Computed values

r2SCAN+rVV10 predicts that the (10-17) surface of PbSbTeSeI [R-3m] (remark: perhaps lowered by a distortion) has an E<sub>surf</sub> of 0.32 J/m^2. DFT (r2SCAN) gives the (001) surface of TaP (tantalum phosphide) [I4<sub>1</sub>md] an E<sub>surf</sub> of 2.65 J/m^2. hybrid DFT (HSE06) gives orthorhombic lanthanum indate a computed min. direct gap of 4.31 eV. DFT (r2SCAN) predicts that the (20-21) surface of VRu<sub>3</sub> [P6<sub>3</sub>/mmc] has an E<sub>vac</sub> − E<sub>F</sub> of 4.78 eV. DFT (r2SCAN) gives the (100) surface of TlAg<sub>47</sub>S<sub>24</sub> [Amm2] an E<sub>surf</sub> of 0.34 J/m^2. DFT (r2SCAN) gives Na<sub>2</sub>Mo<sub>2</sub>S<sub>3</sub> [P-1] a formation energy per atom of -1.00 eV per atom. r2SCAN+rVV10 predicts that IrSnAs [Pmn2<sub>1</sub>] has a shear modulus of 90 GPa and a Young's modulus of 224 GPa. r2SCAN+U gives KBa<sub>23</sub>Co<sub>7</sub>O<sub>36</sub>(NO<sub>4</sub>) [C2] a maximum atomic magnetic moment μ<sub>max</sub> of 2.95 Bohr magnetons, a μ<sub>0M</sub> of 0.05 T and an energy by which FM order is favored over the best competing order of -2 meV per magnetic atom. DFT (r2SCAN) gives Al2TiO5 [Pnma] a formation energy per atom of -3.27 eV per atom. As measured, Al2TiO5 (Cmcm) has a formation enthalpy of -2625.5 kJ/mol (298 K). r2SCAN+U ΔSCF, scaled to measurement gives Lu<sub>3</sub>YO<sub>6</sub> [R3] an estimated lowest 4f→5d absorption energy of Ce³⁺ of 3.29 eV. hybrid DFT (HSE06) predicts that Cu<sub>2</sub>Al<sub>2</sub>Te<sub>3</sub>S [C2] has a computed band gap of 2.05 eV. r2SCAN+rVV10 predicts that Sc<sub>3</sub>Ru<sub>4</sub>Bi [Im-3m] has a magnetization M of 0.00 μ_B/atom.